DFT results

TiNb4 (space group I4/m) / OFR2 / mean density of states in a window of roughly ±0.2 eV centred on EF 1.582 states/eV per atom
B20 manganese monosilicide (space group P2_13, no. 198) / PBEsol+SOC / mean density of states in a window of roughly ±0.2 eV centred on EF 0.696 states/eV per atom / maximum site-projected spin moment 1.033 μ_B / max. abs. orbital moment on a single atom 0.033 μ_B [observed: ordered moment = 0.4 μB (B20, for Mn, approximate, low-temperature helical phase)]
Sr2CoPd3Ge4 (space group P-4m2, no. 115) / DFT (LDA) / mean density of states in a window of roughly ±0.2 eV centred on EF 0.582 states/eV per atom / electron spin polarization in an energy window around EF -5.12 % / maximum site-projected spin moment 0.628 μ_B
UPtAs2 (space group P4/nmm, no. 129) / SCAN+rVV10 / mean density of states in a window of roughly ±0.2 eV centred on EF 1.814 states/eV per atom / electron spin polarization in an energy window around EF 79.07 % / maximum site-projected spin moment 1.600 μ_B
ScTaMo4 (space group C2/m, no. 12) / vdW-DF-C09 / mean density of states in a window of roughly ±0.2 eV centred on EF 0.749 states/eV per atom
WAl3 (space group I4/mmm, no. 139) / DFT (PBEsol) / mean density of states in a window of roughly ±0.2 eV centred on EF 0.705 states/eV per atom / average band velocity magnitude at EF 3.669 10⁵ m/s
TaHf2C2 (space group R-3m, no. 166) / DFT (PBEsol) / mean density of states in a window of roughly ±0.2 eV centred on EF 0.676 states/eV per atom
BaHgSi (space group P63/mmc) / rMS-RPBEl / mean density of states in a window of roughly ±0.2 eV centred on EF 0.287 states/eV per atom
ScPt6Ag (space group P4/mmm, no. 123) / hybrid DFT (HSE06) / mean density of states in a window of roughly ±0.2 eV centred on EF 0.749 states/eV per atom
Ga3AlBSb5 (space group R3m) / DFT (LDA) / mean density of states in a window of roughly ±0.2 eV centred on EF 0.033 states/eV per atom
LaPtGe2Si (space group I4mm, no. 107) / OFR2 / mean density of states in a window of roughly ±0.2 eV centred on EF 0.268 states/eV per atom
EuGe2-type barium disilicide / MS-PBEl / mean density of states in a window of roughly ±0.2 eV centred on EF 0.251 states/eV per atom / average band velocity magnitude at EF 5.599 10⁵ m/s
MgY2Ni4Si3 (space group P-4m2), +1.5% biaxial strain in the (110) plane / rMGGAC (remark: doubtful: the run may have ended in a false, metastable or unconverged electronic or spin state) / mean density of states in a window of roughly ±0.2 eV centred on EF 0.600 states/eV per atom
Sc6O (space group P-31m, no. 162), -2.4% isotropic strain within the (0001) plane / MS1 / mean density of states in a window of roughly ±0.2 eV centred on EF 1.438 states/eV per atom / strain energy Es 13.71 meV atom⁻¹ / mean in-plane normal stress in the tension-positive convention -3.789 GPa
WNb2Pt (space group Amm2, no. 38), at the lattice parameters of WMo2Pt / DFT (PBEsol) (remark: doubtful: a control may not isolate what it is meant to, or may not be quite as described) / mean density of states in a window of roughly ±0.2 eV centred on EF 0.884 states/eV per atom
Ti2N2Te (space group P-3m1) / r2SCAN+D3(BJ) / mean density of states in a window of roughly ±0.2 eV centred on EF 0.276 states/eV per atom
YScAu2Ge2 (space group P3m1, no. 156) / DFT (PBEsol) (remark: doubtful: the average over energy may be far from the value at the Fermi level itself, and can even change the other way) / mean density of states in a window of roughly ±0.2 eV centred on EF 0.282 states/eV per atom
Hf4Si2CN (space group P-3m1) / hybrid DFT (HSE06) / mean density of states in a window of roughly ±0.2 eV centred on EF 0.288 states/eV per atom / VRH shear modulus G 110.1 GPa / VRH-averaged elastic modulus E 274.8 GPa / C11 289.8 GPa / C12 108.8 GPa / C13 129.3 GPa
MoTiTe4 (space group P-6m2, no. 187) / LAK / mean density of states in a window of roughly ±0.2 eV centred on EF 0.201 states/eV per atom
ZrMnZn3Hg (space group R3m, no. 160) / AM05 / mean density of states in a window of roughly ±0.2 eV centred on EF 0.470 states/eV per atom / electron spin polarization in an energy window around EF -34.31 % / maximum site-projected spin moment 2.433 μ_B
Fe6CdSi (space group R-3m), spins ferromagnetic / DFT (PBEsol) / mean density of states in a window of roughly ±0.2 eV centred on EF 0.884 states/eV per atom / electron spin polarization in an energy window around EF -41.28 % / maximum site-projected spin moment 2.379 μ_B
Hf4Ru3Zn (space group P4/mmm), on the lattice of Hf4Fe3Zn / r2SCAN+rVV10 / mean density of states in a window of roughly ±0.2 eV centred on EF 0.212 states/eV per atom
Ni4Cu2InGa (space group I4/mmm, no. 139), at the lattice parameters of Pt4Cu2InGa / rev-vdW-DF2 / mean density of states in a window of roughly ±0.2 eV centred on EF 0.423 states/eV per atom / maximum site-projected spin moment 0.000 μ_B
Mo3W5 (space group Im-3m) / AM05 / mean density of states in a window of roughly ±0.2 eV centred on EF 0.534 states/eV per atom